Al2Cs2SSe3 (space group Pm, #6); HSE06 (remark: doubtful: it includes the strain energy of another functional's geometry); enthalpy of mixing ΔH_mix from the Ama2 end members CsAlS2 and CsAlSe2 -2.310 meV/atom